DFT results

Task: estimate the GGA-PBEsol result for α-alane (AlH3) (P = 10 GPa).
Answer: electron effective mass m* 0.33 m0

Task: estimate the GGA-PBEsol result for Ti4GeN2 in Cmcm.
Answer: E_f -1.4 eV atom⁻¹

Q: What does LDA give for MgTi3Fe4 in R-3m?
A: The density of electronic states g(E) within roughly 0.2 eV on either side of the Fermi level is 1.012 states/eV per atom, the near-EF spin polarization is -62.46 % and the largest local spin magnetic moment μ_spin is 0.618 μB.

Task: estimate the GGA-PBEsol result for ZrMn2Pd9 in P4/mmm.
Answer: lattice constant a 3.904 Å, cell parameter along the c axis 11.62 Å, mass density 10.86 g/cm3, average distance from each atom to its closest neighbor 2.725 Å, minimum distance from Pd to its nearest neighbors 2.702 Å and maximum first-shell bond length around palladium 2.790 Å

Task: estimate the r²SCAN result for TaVGe in I4/mmm.
Answer: E_f -0.4 eV atom⁻¹

Q: What does r²SCAN give for Pd6Ni in C2/m?
A: The computed band-gap energy is 0.0 eV.

Task: estimate the r²SCAN result for Fe6Ga2N in P4/mmm (under biaxial strain of +0.8% in the (001) plane).
Answer: magnetic moment per atom 1.7 μB/atom

Task: estimate the r²SCAN result for CdGeAs2 in Amm2 (keeping the CdSiAs2 lattice).
Answer: average distance from each atom to its closest neighbor 2.453 Å and mean distance between the germanium site and the 4 closest atoms 2.477 Å

Task: estimate the OFR2 result for HfTa4N4 in I4/m.
Answer: computed band-gap energy 0.0 eV

Q: What does GGA-PBEsol give for YAgSeTe in R-3m?
A: The mh* (harmonic average over directions) is 0.624 m0.

Q: What does MACE-MPA-0 (machine-learned potential) give for Ta5NbMo6 in Immm (under biaxial strain of -3% in the (100) plane)?
A: The E_strain is 34.61 meV/atom and the avg. in-plane stress (+ = tension) is -11.75 GPa.

Q: What does GGA-PBEsol give for AuCu3-type USn3 (remark: not the ground state)?
A: The density of electronic states g(E) within roughly 0.2 eV on either side of the Fermi level is 1.912 states/eV per atom, the Fermi velocity averaged over the Fermi surface is 1.888 10⁵ m/s, the Voigt–Reuss–Hill shear modulus is 40.96 GPa, the Hill-averaged Young's modulus is 105.4 GPa, the c11 is 115.5 GPa and the c12 is 66.00 GPa.